Computed values

According to DFT-HSE06, La3RhSn2 in Pnma, No. 62 has a calculated band gap of 0.00 eV.